ScBAs2 [Cm] | MACE-MPA-0 (machine-learned potential) | VRH shear modulus G: 35.41 GPa | Young's modulus (Voigt–Reuss–Hill average): 89.56 GPa
Pb2FeCoO6 [Fm-3m] | PET-OMat-S (machine-learned potential) | VRH shear modulus G: 54.05 GPa | Young's modulus (Voigt–Reuss–Hill average): 141.1 GPa | C11: 160.8 GPa | C12: 100.8 GPa | C44: 80.09 GPa | Poisson's ratio (Voigt–Reuss–Hill average): 0.305
cubic PbTiO3 | DFT-LDA | VRH shear modulus G: 105.1 GPa | Young's modulus (Voigt–Reuss–Hill average): 269.3 GPa | C11: 347.4 GPa | C12: 133.8 GPa | C44: 104.0 GPa; vs measured: C11 = 234 GPa (cubic paraelectric, 783 K), C44 = 62 GPa (cubic paraelectric, 783 K); PbTiO3 (P4mm): Young's modulus = 81 GPa (298 K)
Zn5S2SeTe2 [R3m] | MACE-MPA-0 (machine-learned potential) | VRH shear modulus G: 21.85 GPa | Young's modulus (Voigt–Reuss–Hill average): 57.01 GPa | C11: 80.11 GPa | C12: 32.78 GPa | C13: 27.43 GPa | C33: 103.1 GPa
Co3Ni4Si4 [P3m1] | MACE-MPA-0 (machine-learned potential) | VRH shear modulus G: 62.22 GPa | Young's modulus (Voigt–Reuss–Hill average): 169.0 GPa | C11: 326.5 GPa | C12: 212.8 GPa | C13: 109.5 GPa | C33: 297.8 GPa
Li6MgI8 [Fm-3m] | PET-MAD-S 1.6 (machine-learned potential) | VRH shear modulus G: 12.39 GPa | Young's modulus (Voigt–Reuss–Hill average): 30.56 GPa | C11: 33.52 GPa | C12: 11.90 GPa | C44: 13.57 GPa
SnZn2SeTe2 [P-3m1] | PET-OMat-S (machine-learned potential) | VRH shear modulus G: 19.91 GPa | Young's modulus (Voigt–Reuss–Hill average): 52.84 GPa | C11: 76.28 GPa | C12: 40.11 GPa | C13: 36.19 GPa | C33: 81.22 GPa
Hf4WSi5 [R-3m] | MACE-MPA-0 (machine-learned potential) | VRH shear modulus G: 45.77 GPa | Young's modulus (Voigt–Reuss–Hill average): 121.6 GPa | C11: 170.0 GPa | C12: 71.45 GPa | C13: 106.8 GPa | C33: 154.8 GPa
In4GaBP6 [Cm] | PET-OMAD-S (machine-learned potential) | VRH shear modulus G: 37.06 GPa | Young's modulus (Voigt–Reuss–Hill average): 95.30 GPa | Poisson's ratio (Voigt–Reuss–Hill average): 0.286 | empirically estimated Vickers hardness: 5.597 GPa | polycrystalline longitudinal elastic wave velocity vl: 5.178 km/s | aggregate shear-wave velocity VS: 2.836 km/s
CuZn5O6 [P3m1] | MACE-MPA-0 (machine-learned potential) | VRH shear modulus G: 33.58 GPa | Young's modulus (Voigt–Reuss–Hill average): 92.70 GPa | C11: 181.9 GPa | C12: 115.0 GPa | C13: 95.52 GPa | C33: 187.3 GPa
Ca3ZnO4 [Pm-3m] | MACE-MPA-0 (machine-learned potential) | VRH shear modulus G: 69.80 GPa | Young's modulus (Voigt–Reuss–Hill average): 173.1 GPa | energy relative to the Imm2 phase: -28.10 meV per atom | Poisson's ratio (Voigt–Reuss–Hill average): 0.240 | polycrystalline longitudinal elastic wave velocity vl: 7.207 km/s | aggregate shear-wave velocity VS: 4.214 km/s
Li4SrS2Br2 [P4/mmm] | SevenNet-0+D3(BJ) (machine-learned potential) | VRH shear modulus G: 13.26 GPa | Young's modulus (Voigt–Reuss–Hill average): 34.72 GPa | C11: 55.66 GPa | C12: 25.49 GPa | C13: 18.58 GPa | C33: 41.20 GPa